Calculated properties

abstraction reaction BBr3 + CH3 → BBr2 + CH3Br in the gas phase by r2SCAN-D4//ωB97X-D3(BJ) => molar reaction enthalpy ΔrH at T = 298 K 121.9 kJ mol⁻¹
carbon–nitrogen neutral-atom pair in isolation, lowest state found, classical two-body scattering using the repulsive portion of V(R), COM collision energy by scalar-relativistic CCSD(T) (remark: not checked against measurements) => diffusion cross-section Q⁽¹⁾ at E = 100 eV 1.14 Å², diffusion cross-section Q⁽¹⁾ at E = 300 eV 0.582 Å², diffusion cross-section Q⁽¹⁾ at E = 1000 eV 0.204 Å², diffusion cross-section Q⁽¹⁾ at E = 3000 eV 0.0665 Å²